Compound	Space group	Functional	Mean Bader charge on cobalt atoms [e]	Mean Bader charge on nitrogen atoms [e]
Co8N	#225	r2SCAN meta-GGA	0.16	-1.31